Simulation summary

Crystal; Space group; Theory; Remark; Formation energy [eV/atom]
MoIr₈; I4/mmm, tetragonal; r2SCAN+SOC; doubtful: it includes the strain energy of another functional's geometry; -0.15
Sr3CaO12; C2; r2SCAN; -; -1.56